formula	symmetry	theory	calculated band gap [eV]
InGaS2	P-3m1	PBE+D3(BJ)	1.01